rock-salt CaSe (space group Fm-3m), Se vacancy, in the growth that favours it most
functional: r2SCAN+rVV10 with HSE06 band edges
remark: further charges may be stable
formation energy (E_F = E_g/2): -0.29 eV